Simulation summary

[DFT (r2SCAN)] Ni3Pd3Sn2 [P21/m], +3% shear strain between [001] and [010]: calculated band gap E_g = 0.00 eV
[DFT (LDA)] ScCrO₄ [I4₁/amd], I41/amd starting geometry: density of states within about 0.4 eV of the Fermi energy = 0.441 states/eV per atom, spin polarization near the Fermi level = 78.86 %, largest single-site spin moment (m_max) = 0.819 μB
[DFT (PBEsol)] AlGa3Sb2As2 [R3m]: heat of formation = -0.20 eV per atom
[DFT (PBEsol)] Sc4BiS3 [I4/mmm]: volume per atom = 19.5 Å³ per atom
[BEEF-vdW] bilayer nickelate La-326: calculated band gap E_g = 0.00 eV
[DFT (PBEsol)] LaPd5Al4 [P4/mmm]: heat of formation = -0.85 eV per atom
[vdW-DF-C09] TiMo₅Ir₂ [P-4m2] (remark: doubtful: it includes the strain energy of another functional's geometry): heat of formation = -0.23 eV per atom
[DFT (PBEsol)] TiMnFePt [F-43m], +2.25% biaxial strain in (001), no Poisson relaxation: density of states within about 0.2 eV of the Fermi energy = 0.455 states/eV per atom, avg. Fermi velocity v_F = 3.058 10⁵ m/s, spin polarization near the Fermi level = 48.91 %, largest single-site spin moment (m_max) = 3.357 μB, magnetocrystalline anisotropy energy (positive for an easy axis) = -0.026 meV per atom, MAE per unit volume (positive for easy-axis anisotropy) = -0.300 MJ/m³
[DFT (r2SCAN)] L10 NiFe [P4/mmm], +1.5% uniaxial strain along [110] (remark: without LO-TO splitting): maximum zone-center phonon frequency (no LO-TO splitting) = 306 cm^-1
[rMS-RPBEl] Hf₂Al₂C [R-3m]: heat of formation = -0.48 eV per atom
[hybrid DFT (HSE06)] Ga₄Al₂PSb₅ [R3], -1.5% (10-10) biaxial strain: volume per atom = 26.8 Å³ per atom
[DFT (r2SCAN)] Li₃In [I4/mmm], using the Pd₃In cell parameters: density of states within about 0.2 eV of the Fermi energy = 0.336 states/eV per atom, avg. Fermi velocity v_F = 9.208 10⁵ m/s, c11 = 41.49 GPa, c12 = 45.30 GPa, c13 = 44.09 GPa, c33 = 37.10 GPa
[DFT (LDA)] C₄H₅N₃Te [P-1] (remark: doubtful): electron effective mass m* = 1.77 m₀
[DFT (LDA)] FeRh₂Al [P4/mmm], magnetic ordering: 120° spiral: density of states within about 0.4 eV of the Fermi energy = 0.913 states/eV per atom, largest single-site spin moment (m_max) = 3.128 μB, energy difference E − E(ferromagnetic start) = 99.02 meV per Fe atom
[r2SCAN+rVV10] HfSnMgN [Cmcm], using the HfSnZnN cell parameters: density of states within about 0.2 eV of the Fermi energy = 0.297 states/eV per atom
[r2SCAN+D3(BJ)] GaAsO₃ [R3m]: electron effective mass m* = 0.38 m₀